Crystal	Space group	Method	Result
Gd$_{5}$Tc$_{2}$O$_{12}$	C2/m	r2SCAN	electron density-of-states effective mass 12 mₑ; effective density of states in the conduction band at 300 K 1.1e+21 cm^-3; gap to the next-higher conduction band in the same spin channel 0.94 eV; hole effective mass m$_{h}$* 6.2 mₑ; hole DOS effective mass 5.9 mₑ; effective DOS N$_{v}$ (T = 300 K) 3.6e+20 cm^-3
trimagnesium diphosphide	R$\bar{3}$c	r2SCAN	electron density-of-states effective mass 1.4 mₑ; effective density of states in the conduction band at 300 K 4.1e+19 cm^-3; ΔE to next CB 0.00 eV; hole effective mass m$_{h}$* 0.56 mₑ; hole DOS effective mass 0.95 mₑ; effective DOS N$_{v}$ (T = 300 K) 2.3e+19 cm^-3
RaSn(BO$_{3}$)$_{2}$	R$\bar{3}$	r2SCAN	electron density-of-states effective mass 0.61 mₑ; effective density of states in the conduction band at 300 K 1.2e+19 cm^-3; ΔE to next CB 2.00 eV; hole effective mass m$_{h}$* 5.1 mₑ; hole DOS effective mass 13 mₑ; effective DOS N$_{v}$ (T = 300 K) 1.2e+21 cm^-3
Ag$_{2}$AlAsS$_{4}$	P1	r2SCAN	electron density-of-states effective mass 1.2 mₑ; effective density of states in the conduction band at 300 K 3.5e+19 cm^-3; ΔE to next CB 0.49 eV; hole effective mass m$_{h}$* 2.1 mₑ; hole DOS effective mass 3.7 mₑ; effective DOS N$_{v}$ (T = 300 K) 1.8e+20 cm^-3
BaNiS2	Cmcm	r2SCAN	electron density-of-states effective mass 0.70 mₑ; effective density of states in the conduction band at 300 K 1.5e+19 cm^-3; ΔE to next CB 1.29 eV; hole effective mass m$_{h}$* 2.9 mₑ; hole DOS effective mass 4.9 mₑ; effective DOS N$_{v}$ (T = 300 K) 2.7e+20 cm^-3
BaSr3Ge2	Pmc21	r2SCAN	electron density-of-states effective mass 0.27 mₑ; effective density of states in the conduction band at 300 K 3.4e+18 cm^-3; ΔE to next CB 0.56 eV; hole effective mass m$_{h}$* 0.34 mₑ; hole DOS effective mass 0.62 mₑ; effective DOS N$_{v}$ (T = 300 K) 1.2e+19 cm^-3
MgFe$_{11}$O$_{18}$	P1	r²SCAN+U	electron density-of-states effective mass 5.3 mₑ; effective density of states in the conduction band at 300 K 3.1e+20 cm^-3; gap to the next-higher conduction band in the same spin channel 2.17 eV; spin splitting between the conduction band edges 2.07 eV; hole effective mass m$_{h}$* 3.6 mₑ; hole DOS effective mass 4.1 mₑ
Sn3W(PO4)6	R3	r2SCAN	electron density-of-states effective mass 16 mₑ; effective density of states in the conduction band at 300 K 1.5e+21 cm^-3; ΔE to next CB 0.01 eV; hole effective mass m$_{h}$* 9.4 mₑ; hole DOS effective mass 14 mₑ; effective DOS N$_{v}$ (T = 300 K) 1.2e+21 cm^-3
Mn3(P2O7)2	P1	r²SCAN+U	electron density-of-states effective mass 6.6 mₑ; effective density of states in the conduction band at 300 K 4.2e+20 cm^-3; gap to the next-higher conduction band in the same spin channel 0.18 eV; spin splitting between the conduction band edges 2.48 eV; hole effective mass m$_{h}$* 8.4 mₑ; hole DOS effective mass 7.9 mₑ
Tl$_{2}$AgRhF$_{6}$	Fm$\bar{3}$m	r2SCAN	electron density-of-states effective mass 1.3 mₑ; effective density of states in the conduction band at 300 K 3.7e+19 cm^-3; ΔE to next CB 1.37 eV; hole effective mass m$_{h}$* 9.2 mₑ; hole DOS effective mass 13 mₑ; effective DOS N$_{v}$ (T = 300 K) 1.2e+21 cm^-3
Cs$_{5}$BiO$_{4}$F$_{2}$	Amm2	r²SCAN+rVV10	electron density-of-states effective mass 0.95 mₑ; effective density of states in the conduction band at 300 K 2.3e+19 cm^-3; ΔE to next CB 2.18 eV; hole effective mass m$_{h}$* 4.1 mₑ; hole DOS effective mass 8.2 mₑ; effective DOS N$_{v}$ (T = 300 K) 5.9e+20 cm^-3
calcium zirconium trioxide	I4/mcm	r2SCAN	electron density-of-states effective mass 2.0 mₑ; effective density of states in the conduction band at 300 K 7.1e+19 cm^-3; ΔE to next CB 0.00 eV; hole effective mass m$_{h}$* 1.3 mₑ; hole DOS effective mass 6.0 mₑ; effective DOS N$_{v}$ (T = 300 K) 3.6e+20 cm^-3
Rb$_{2}$PuAs$_{2}$O$_{6}$	C2/m	r2SCAN	electron density-of-states effective mass 5.1 mₑ; effective density of states in the conduction band at 300 K 2.9e+20 cm^-3; gap to the next-higher conduction band in the same spin channel 0.14 eV; spin splitting between the conduction band edges 1.08 eV; hole effective mass m$_{h}$* 3.1 mₑ; hole DOS effective mass 6.0 mₑ
W$_{2}$MoS$_{6}$	P$\bar{6}$m2	r²SCAN+rVV10	electron density-of-states effective mass 1.6 mₑ; effective density of states in the conduction band at 300 K 5.3e+19 cm^-3; ΔE to next CB 0.37 eV; hole effective mass m$_{h}$* 0.77 mₑ; hole DOS effective mass 0.74 mₑ; effective DOS N$_{v}$ (T = 300 K) 1.6e+19 cm^-3
β-Na$_{2}$CuP$_{2}$O$_{7}$	-	r2SCAN	electron density-of-states effective mass 26 mₑ; effective density of states in the conduction band at 300 K 3.2e+21 cm^-3; gap to the next-higher conduction band in the same spin channel 2.73 eV; hole effective mass m$_{h}$* 26 mₑ; hole DOS effective mass 16 mₑ; effective DOS N$_{v}$ (T = 300 K) 1.7e+21 cm^-3
K$_{2}$CrHf$_{2}$S$_{6}$	C2/m	r2SCAN	electron density-of-states effective mass 4.9 mₑ; effective density of states in the conduction band at 300 K 2.7e+20 cm^-3; gap to the next-higher conduction band in the same spin channel 0.07 eV; hole effective mass m$_{h}$* 5.5 mₑ; hole DOS effective mass 6.4 mₑ; effective DOS N$_{v}$ (T = 300 K) 4e+20 cm^-3
C$_{13}$H$_{10}$ClNO	P$\bar{1}$	r²SCAN+rVV10	electron density-of-states effective mass 11 mₑ; effective density of states in the conduction band at 300 K 9.1e+20 cm^-3; ΔE to next CB 0.00 eV; hole effective mass m$_{h}$* 8.7 mₑ; hole DOS effective mass 6.5 mₑ; effective DOS N$_{v}$ (T = 300 K) 4.1e+20 cm^-3
KSbP2Se6	P21	r²SCAN+rVV10	electron density-of-states effective mass 4.9 mₑ; effective density of states in the conduction band at 300 K 2.7e+20 cm^-3; ΔE to next CB 0.00 eV; hole effective mass m$_{h}$* 2.4 mₑ; hole DOS effective mass 2.9 mₑ; effective DOS N$_{v}$ (T = 300 K) 1.2e+20 cm^-3
Na$_{3}$FeH$_{7}$	P4$_{2}$/mnm	r2SCAN	electron density-of-states effective mass 1.7 mₑ; effective density of states in the conduction band at 300 K 5.7e+19 cm^-3; ΔE to next CB 0.20 eV; hole effective mass m$_{h}$* 43 mₑ; hole DOS effective mass 34 mₑ; effective DOS N$_{v}$ (T = 300 K) 5e+21 cm^-3
YInF$_{6}$	Fm$\bar{3}$m	r2SCAN	electron density-of-states effective mass 0.67 mₑ; effective density of states in the conduction band at 300 K 1.4e+19 cm^-3; ΔE to next CB 2.54 eV; hole effective mass m$_{h}$* 4.7 mₑ; hole DOS effective mass 19 mₑ; effective DOS N$_{v}$ (T = 300 K) 2.1e+21 cm^-3
Ba2OS	Pnma	r²SCAN+rVV10	electron density-of-states effective mass 0.55 mₑ; effective density of states in the conduction band at 300 K 1e+19 cm^-3; ΔE to next CB 0.11 eV; hole effective mass m$_{h}$* 3.4 mₑ; hole DOS effective mass 4.4 mₑ; effective DOS N$_{v}$ (T = 300 K) 2.3e+20 cm^-3
ZnGa$_{2}$SiAs$_{4}$	I$\bar{4}$2m	r2SCAN	electron density-of-states effective mass 0.30 mₑ; effective density of states in the conduction band at 300 K 4.1e+18 cm^-3; ΔE to next CB 0.27 eV; hole effective mass m$_{h}$* 0.38 mₑ; hole DOS effective mass 0.64 mₑ; effective DOS N$_{v}$ (T = 300 K) 1.3e+19 cm^-3
AlNSCl3	P21/c	r²SCAN+rVV10	electron density-of-states effective mass 15 mₑ; effective density of states in the conduction band at 300 K 1.5e+21 cm^-3; ΔE to next CB 0.00 eV; hole effective mass m$_{h}$* 8.6 mₑ; hole DOS effective mass 14 mₑ; effective DOS N$_{v}$ (T = 300 K) 1.3e+21 cm^-3
RaPb2BrF5	P4/nmm	r2SCAN	electron density-of-states effective mass 0.49 mₑ; effective density of states in the conduction band at 300 K 8.7e+18 cm^-3; ΔE to next CB 1.06 eV; hole effective mass m$_{h}$* 2.3 mₑ; hole DOS effective mass 5.5 mₑ; effective DOS N$_{v}$ (T = 300 K) 3.3e+20 cm^-3
C16H14CaN2O4	C2/c	r²SCAN+rVV10	electron density-of-states effective mass 8.3 mₑ; effective density of states in the conduction band at 300 K 6.1e+20 cm^-3; ΔE to next CB 0.00 eV; hole effective mass m$_{h}$* 2.2 mₑ; hole DOS effective mass 2.8 mₑ; effective DOS N$_{v}$ (T = 300 K) 1.2e+20 cm^-3
orthorhombic CsAgCl$_{2}$	-	r²SCAN+rVV10	electron density-of-states effective mass 0.41 mₑ; effective density of states in the conduction band at 300 K 6.6e+18 cm^-3; ΔE to next CB 1.13 eV; hole effective mass m$_{h}$* 1.5 mₑ; hole DOS effective mass 5.6 mₑ; effective DOS N$_{v}$ (T = 300 K) 3.4e+20 cm^-3
LaY(AsO$_{4}$)$_{2}$	I$\bar{4}$	r2SCAN	electron density-of-states effective mass 0.63 mₑ; effective density of states in the conduction band at 300 K 1.2e+19 cm^-3; ΔE to next CB 0.96 eV; hole effective mass m$_{h}$* 4.2 mₑ; hole DOS effective mass 6.9 mₑ; effective DOS N$_{v}$ (T = 300 K) 4.6e+20 cm^-3
K$_{4}$Y$_{3}$NpSe$_{8}$	R$\bar{3}$m	r²SCAN+rVV10	electron density-of-states effective mass 1.2 mₑ; effective density of states in the conduction band at 300 K 3.3e+19 cm^-3; gap to the next-higher conduction band in the same spin channel 0.00 eV; hole effective mass m$_{h}$* 3.5 mₑ; hole DOS effective mass 6.8 mₑ; effective DOS N$_{v}$ (T = 300 K) 4.4e+20 cm^-3
Mn$_{4}$Nb$_{2}$O$_{9}$	Cc	r²SCAN+U	electron density-of-states effective mass 7.4 mₑ; effective density of states in the conduction band at 300 K 5.1e+20 cm^-3; gap to the next-higher conduction band in the same spin channel 0.01 eV; hole effective mass m$_{h}$* 11 mₑ; hole DOS effective mass 9.8 mₑ; effective DOS N$_{v}$ (T = 300 K) 7.8e+20 cm^-3
RbLiHfS$_{3}$	Cmcm	r2SCAN	electron density-of-states effective mass 1.7 mₑ; effective density of states in the conduction band at 300 K 5.8e+19 cm^-3; ΔE to next CB 0.89 eV; hole effective mass m$_{h}$* 0.60 mₑ; hole DOS effective mass 1.0 mₑ; effective DOS N$_{v}$ (T = 300 K) 2.6e+19 cm^-3
NaTmP$_{2}$O$_{7}$	C2	r2SCAN	electron density-of-states effective mass 0.50 mₑ; effective density of states in the conduction band at 300 K 8.8e+18 cm^-3; ΔE to next CB 1.05 eV; hole effective mass m$_{h}$* 4.0 mₑ; hole DOS effective mass 4.7 mₑ; effective DOS N$_{v}$ (T = 300 K) 2.5e+20 cm^-3
LiMoO$_{2}$(AsO$_{4}$)	Pna2$_{1}$	r2SCAN	electron density-of-states effective mass 9.0 mₑ; effective density of states in the conduction band at 300 K 6.7e+20 cm^-3; ΔE to next CB 0.00 eV; hole effective mass m$_{h}$* 4.4 mₑ; hole DOS effective mass 4.5 mₑ; effective DOS N$_{v}$ (T = 300 K) 2.4e+20 cm^-3